Computed values

Q: What does r²SCAN give for cubic CaVO3 (Pm-3m) (remark: doubtful: the smearing may have much effect on the result)?
A: The net magnetization is 0.20 Bohr magnetons per atom.

Task: estimate the GGA-PBEsol result for Fe3In (Fm-3m) (remark: without LO-TO splitting).
Answer: highest-frequency Γ mode without LO–TO splitting 263 cm⁻¹

Task: estimate the GGA-PBEsol result for GdMn2Si2 (I4/mmm).
Answer: mean atomic volume 15.3 Å³ per atom

Q: What does GGA-PBEsol give for KRbLa2O4 (P-6m2)?
A: The single-crystal elastic constant C13 is 29.77 GPa, the single-crystal elastic constant C33 is 103.2 GPa, the single-crystal elastic constant C44 is 17.98 GPa, the ν (Hill average) is 0.297, the vL (polycrystal) is 4.727 km/s and the transverse wave speed cT in a polycrystalline solid is 2.541 km/s.